crystal; space group; system; functional; remark; result; measured
Ra2PdO3(001) slab; Immm, orthorhombic; 6.7 Å thick layer; DFT-PBEsol; -; calculated band gap 0.00 eV; -
Hf3Zr3NiBi2; P31m, trigonal; -; v2-sregTM; -; density of states within about 0.4 eV of the Fermi level 0.730 states/eV per atom; -
Ba2TaS2Se2; I4/mmm, tetragonal; -; HSEsol; -; density of states within about 0.2 eV of the Fermi level 0.442 states/eV per atom; -
Ti2S3; R-3; Cl substituting for S, 1 in 18; DFT-r2SCAN; -; density of states within about 0.4 eV of the Fermi level 0.615 states/eV per atom; -
Au5Al; P-62m, hexagonal; neutral aluminum vacancy, Au-rich limit, 36-atom supercell; DFT-r2SCAN; doubtful: it includes the strain energy of another functional's geometry; formation energy 0.37 eV; -
Rh2PtIn; I4/mmm, tetragonal; zinc dopant on an indium site, 1-in-8 replacement; r2SCAN+rVV10+SOC; doubtful: it includes the strain energy of another functional's geometry; substitution energy 0.28 eV; -
KBaSb; F-43m; (110) surface, 8.6 Å film; HISS; -; ionization potential 3.38 eV; -
Fe2GaSi; P4/mmm, tetragonal; zinc dopant on a silicon site, 1-in-8 replacement; BEEF-vdW; doubtful; net spin moment of the cell 3.528 μB; -
Ta2Mo2S7Se; Cm; -; r2SCAN+D3(BJ); -; density of states within about 0.4 eV of the Fermi level 0.424 states/eV per atom; -
KLaGeS4; P21; -; DFT-r2SCAN; -; "calculated widest gap near the Fermi level 2.841 eV; calculated gap between filled and empty levels 2.841 eV"; band gap = 3.4 eV (monoclinic)
Ce2Pd2Pb(100) slab; P4/mbm, tetragonal; 3.9 Å thick layer; DFT-PBEsol; -; surface energy 1.41 J/m2; -
NiAs-type CoSb; P63/mmc; (11-20) surface, 9.6 Å film; DFT-r2SCAN; -; work function 4.83 eV; -
IrCo4Pt(11-20) slab; P-3m1, trigonal; 7.8 Å thick layer; DFT-HSE06; doubtful: it includes the strain energy of another functional's geometry; surface energy 2.03 J/m2; -
SrPtZn; -; slab cut parallel to the (10-10) plane, approximately 12 Å thick, indexed in the ordered unit cell, with Ca on the outermost Sr sites; DFT-r2SCAN; doubtful; density of states within about 0.2 eV of the Fermi level 0.308 states/eV per atom; -
Ba3Sb2P; P-62m; -; PBEsol+D3; doubtful: it includes the strain energy of another functional's geometry; formation energy -0.99 eV/atom; -
PtCu3(0001) slab; P63/mmc, hexagonal; 6.3 Å thick layer; TM; doubtful: it includes the strain energy of another functional's geometry; surface energy 1.95 J/m2; -
MnFe4Co(11-20) slab; P3m1, trigonal; 7.3 Å thick layer; SevenNet-0 (machine-learned potential); -; surface energy 2.19 J/m2; -
cesium tetrafluoroantimonate(III); C2, monoclinic; (100)-oriented surface, 7.5 Å thick layer; HSE03; -; ionization potential 7.39 eV; -
Li5CuO4; C2/m, monoclinic; neutral antisite lithium on the copper sublattice, 40-atom supercell; DFT-r2SCAN; -; "calculated widest gap near the Fermi level 2.405 eV; calculated gap between filled and empty levels 0.719 eV"; -
Ga4N3As(010) slab; Cm, monoclinic; 8.4 Å thick layer; HSEsol; -; calculated band gap 1.45 eV; -
In2Ga2PAs3; C2; Te substituting for As (site 1 of 2), 1 in 12; DFT-r2SCAN; -; "calculated widest gap near the Fermi level 0.608 eV; calculated gap between filled and empty levels 0.000 eV"; -
Mg4Y5Ag; P4/mmm; La substituting for Y (site 3 of 3), 1 in 20; r2SCAN+SOC; doubtful: it includes the strain energy of another functional's geometry; substitution energy 0.11 eV; -
BaNiSn; P213; (001) surface, 10.3 Å film; optB86b-vdW; -; calculated band gap 0.00 eV; -
Ag2GeTe3(010) slab; Cc, monoclinic; 20.0 Å thick layer; HSEsol+SOC; -; ionization potential 5.17 eV; -
Pt2Cu3; P42/m; (110) surface, 8.2 Å film; vdW-DF-C09; doubtful: it includes the strain energy of another functional's geometry; surface energy 2.57 J/m2; -
Fr2AgBiI6; Fm-3m, cubic; tin dopant on a bismuth site, 1-in-4 replacement; DFT-r2SCAN; -; "lattice constant a 12.12 Å; mean distance from the doped site to its 6 nearest neighbours 3.062 Å; change in volume per atom -1.223 %"; -
ZnCd3Hg2S4Se2; P1, triclinic; -; DFT-HSE06; -; "density 5.856 g/cm³; mean distance to the nearest neighbour 2.493 Å; lattice constant a 7.217 Å; lattice constant b 7.235 Å; lattice constant c 7.241 Å; mean distance from Hg to its 4 nearest neighbours 2.614 Å"; -
Ti2V3C4; C2/m, monoclinic; tantalum dopant on a vanadium site (6-fold site), 1-in-9 replacement; DFT-HSE06; -; density of states within about 0.4 eV of the Fermi level 0.311 states/eV per atom; -
AlPSiS; P3m1, trigonal; 2D sheet, thickness 1 layer; HSE06+D3; doubtful; electron affinity 4.13 eV; -
HfGeTe(100) slab; P4/nmm, tetragonal; 9.6 Å thick layer; DFT-HSE06; -; density of states within about 0.2 eV of the Fermi level 0.215 states/eV per atom; -
ordered BiSbSTe1.5Se0.5; Cm, monoclinic; -; PET-OMat-S+D3(BJ) (machine-learned potential); -; formation energy -0.24 eV/atom; -
MgNiSn2; Cmmm; (100) surface, 11.5 Å film; DFT-PBEsol; -; work function 4.14 eV; -